Simulation summary

1. TiO2 (Fm-3m), on the lattice of ZrO2: MS2 electron effective mass m* 1.12 mₑ; vs lab value: unstrained TiO2 (anatase, I41/amd): electron mass = 1 m_e (single crystal)
2. Al5P3As2 (Imm2, no. 44): r2SCAN meta-GGA (remark: doubtful) electron effective mass m* 0.32 mₑ
3. tin monocarbide (P6_3mc, no. 186), +2% (0001) biaxial strain: DFT-LDA electron effective mass m* 0.08 mₑ
4. Cs2MoNaF6 (Fm-3m, no. 225): r2SCAN meta-GGA (remark: doubtful) electron effective mass m* 6.40 mₑ
5. In2GaAlP4 (R3m, no. 160): GGA-PBE electron effective mass m* 0.10 mₑ
6. Pb2TiSnO6 (P4/mmm, no. 123): r2SCAN meta-GGA electron effective mass m* 0.29 mₑ
7. MgZn4S5 (R3m), -1.5% biaxial strain in the (0001) plane: GGA-PBE electron effective mass m* 0.19 mₑ
8. BaCaTi2O6 (P4/mmm, no. 123), shear strain of +2.25% between the [110] and [001] directions: rev-vdW-DF2 electron effective mass m* 0.55 mₑ
9. Ba3HfTi2O9 (Amm2): GGA-PBEsol electron effective mass m* 0.81 mₑ
10. cubic K2SnBr6 (Fm-3m): r2SCAN+rVV10 electron effective mass m* 0.37 mₑ
11. lead zirconate titanate 50/50 (Pmm2, no. 25), (010) in-plane biaxial strain of +2.4%, no out-of-plane cell relaxation: GGA-PBE (remark: doubtful) electron effective mass m* 0.55 mₑ
12. Al2SeS, sheet: GGA-PBE (remark: doubtful) electron effective mass m* 0.53 mₑ
13. Janus SnSSe (P3m1, no. 156), (0001) in-plane biaxial strain of +1.5%, no out-of-plane cell relaxation: LDA (VWN) electron effective mass m* 0.31 mₑ
14. SnGe2CO8 (Cmm2, no. 35): GGA-PBEsol electron effective mass m* 0.19 mₑ
15. KBiHf2S6 (P4/mmm, no. 123): LAK electron effective mass m* 0.37 mₑ
16. W3MoS6Se2 (P3m1, no. 156): DFT-LDA (remark: doubtful) electron effective mass m* 0.66 mₑ